- Ruddlesden-Popper TiSr₂O₄ (space group I4/mmm): G0W0 from r2SCAN calculated difference between the direct and fundamental G0W0 band gaps without excitonic effects 0.29 eV